Calculated properties

[PBEsol on r²SCAN geometries] Mo on Ta's site in amorphous Ir45Ta55, mean over sites (remark: not checked against measurements; a learned potential made the glass; only 2 sites gave a value): energy of substitution with Mo and Ta chemical potentials taken from the bulk elements = 0.16 eV
[BEEF-vdW on rescaled rev-vdW-DF2 geometries] Ni_Al defect 2.4 Å below the Al(111) surface (remark: the same calculation in rev-vdW-DF2 missed its lab check on pure metals): substitution energy relative to bulk Al and ferromagnetic bulk Ni = -0.74 eV, segregation energy E_seg with respect to the same type of site at a depth of 4.7 Å (negative if this site is favoured) = 0.06 eV
[RPBE-D3//r²SCAN+rVV10] Cl adatom on clean MgO(100), at an adsorbate coverage of 0.71 per square nanometre (remark: not checked against measurements): adsorption energy (negative if bound) = -1.41 eV, adsorption energy using one-half the total energy of free Cl2 as the zero = -0.11 eV
[LAK on r²SCAN geometries] amorphous In-Ga-Zn oxide (In:Ga:Zn = 3:1:2), O atom (bonded to 3 In and 1 Ga at 1.93 to 2.31 Å), defect-free, quenched sample 5 (remark: such values missed their lab check; a learned potential made the glass): electric quadrupole coupling constant C_Q of the O-17 nucleus = -2.49 MHz
[LDA] Cd-doped wurtzite ZnO with Cd on 25% of cation sites, (0001) film, -1% biaxial strain, one Zn36Cd12O48 SQS, single-domain (remark: not checked against measurements; the gap is narrow, which makes responses unsure): second-order elastic constant C11 = 195 GPa, second-order elastic constant C12 = 133 GPa, second-order elastic constant C13 = 123 GPa, second-order elastic constant C33 = 220 GPa, second-order elastic constant C44 = 29 GPa
[rev-vdW-DF2] adsorbate-free W(110) surface, ordered monolayer of the thiol C12H26S (R-SH → RS* + ½ H2, R = dodecyl), grafting density 4.04 molecules/nm², 2 per simulation cell: number of gauche dihedrals in the tail chains = 0 per cell, average number of bonds to the surface = 3 per molecule, average length of the bonds between the molecule's sulfur and surface tungsten = 2.48 Å
[HSE06] 4H-SiC, P dopant on a C site complexed with a N dopant on a C site (PC–NC), 4H polytype, charge +1, spin 1/2, on the hexagonal site of C and the hexagonal site of C, about C1 symmetry, nucleus: Si with 3 C at 1.87 to 1.89 Å and 1 N at 1.90 Å, 2.74 Å from the atom with the most spin (remark: sensitive to the k-mesh; the isotropic part lacks core polarization): smallest-magnitude principal value of the ²⁹Si hyperfine tensor = -7.67 MHz, middle principal silicon-29 HFC value by magnitude = 8.48 MHz, largest-magnitude principal component of A(²⁹Si) = 9.57 MHz
[ωB97M-V//ωB97X-D3(BJ)] H atom loss from gaseous SiH2(OH)2 to form SiH(OH)2 (remark: not checked against measurements): energy required to break the bond at T = 0 K = 4.05 eV